First-principles data

- La2AlSi2 in Immm: MACE-MPA-0 (machine-learned potential) Voigt–Reuss–Hill shear modulus 49.80 GPa, polycrystalline Young's modulus (Hill) 119.8 GPa, Poisson's ratio (Hill) 0.203, polycrystalline longitudinal sound velocity 5.069 km/s, polycrystalline transverse sound velocity 3.096 km/s, Debye temperature from elastic constants 357.6 K
- Ti15Cd6Bi2As in Fmmm: PET-MAD-S 1.6 (machine-learned potential) Voigt–Reuss–Hill shear modulus 42.04 GPa, polycrystalline Young's modulus (Hill) 110.6 GPa, Poisson's ratio (Hill) 0.315, polycrystalline longitudinal sound velocity 4.645 km/s, polycrystalline transverse sound velocity 2.413 km/s, Debye temperature from elastic constants 306.4 K
- NbMoSi2C4 in P3m1: MACE-MPA-0 (machine-learned potential) Voigt–Reuss–Hill shear modulus 67.83 GPa, polycrystalline Young's modulus (Hill) 179.5 GPa, elastic constant C11 291.1 GPa, elastic constant C12 103.0 GPa, elastic constant C13 132.9 GPa, elastic constant C33 210.4 GPa
- ZrTa3Pt2Ge4 in P1, P1 order with 50% unlike pairs: PET-OMAD-S (machine-learned potential) Voigt–Reuss–Hill shear modulus 52.41 GPa, polycrystalline Young's modulus (Hill) 143.2 GPa, highest zone-center phonon frequency of the computed cell 288.3 1/cm, energy difference ΔE with respect to the Cm ordered configuration -0.855 meV atom⁻¹, Poisson's ratio (Hill) 0.366, polycrystalline longitudinal sound velocity 4.333 km/s
- Y2As in P4/nmm: PET-MAD-S 1.6 (machine-learned potential) Voigt–Reuss–Hill shear modulus 43.82 GPa, polycrystalline Young's modulus (Hill) 106.9 GPa, elastic constant C11 105.9 GPa, elastic constant C12 41.77 GPa, elastic constant C13 32.28 GPa, elastic constant C33 153.9 GPa
- Sn3In2Se6 in P-31m: MACE-MPA-0 (machine-learned potential) Voigt–Reuss–Hill shear modulus 16.59 GPa, polycrystalline Young's modulus (Hill) 43.90 GPa, elastic constant C11 60.51 GPa, elastic constant C12 30.08 GPa, elastic constant C13 28.57 GPa, elastic constant C33 79.23 GPa
- Sn5Ge4Si3 in P3m1: PET-OMat-S (machine-learned potential) Voigt–Reuss–Hill shear modulus 28.08 GPa, polycrystalline Young's modulus (Hill) 70.56 GPa, elastic constant C11 84.73 GPa, elastic constant C12 28.85 GPa, elastic constant C13 25.89 GPa, elastic constant C33 105.2 GPa
- CsSc5S8 in C2/m: MACE-MPA-0 (machine-learned potential) Voigt–Reuss–Hill shear modulus 27.51 GPa, polycrystalline Young's modulus (Hill) 68.44 GPa, Poisson's ratio (Hill) 0.244, polycrystalline longitudinal sound velocity 5.107 km/s, polycrystalline transverse sound velocity 2.972 km/s, Debye temperature from elastic constants 343.2 K